Calculated properties

## Os adatom on Ti(0001)
RPBE results
remark: the same calculation in r2SCAN+rVV10 missed its lab check on metal adatoms
adsorption energy from the free atom (negative if bound): -7.439 eV